crystal	case	method	remark	trap energy ET − EV for the +5/+4 transition, with respect to the a-In3GaZn2O8 valence band [eV]
near-interfacial V_O defect with one S atom added, a-Al2O3 on a-In3GaZn2O8	0.4 Å into the a-Al2O3 from interface 1	TASK	one site in one model; one charge is only metastable; the glass itself may hold the carrier; the passivant doesn't stay bonded at the defect; includes a wider rearrangement of the stack; its depth differs with its charge; the same calculation in HSE06 missed its lab check	-0.18